Computed values

Crystal  Space group  Theory  Im ε_inter at ħω = 0.5 eV  Im ε_inter at ħω = 0.75 eV  Im ε_inter at ħω = 1 eV  Im ε_inter at ħω = 1.25 eV  Im ε_inter at ħω = 1.5 eV  Im ε_inter at ħω = 2 eV
AgCu2AlSe4  I-42m  r²SCAN  39  22  8.8  4.2  1.7  0.65
Al3 Mn1 Rh4  No. 47  r²SCAN  35  33  29  25  22  19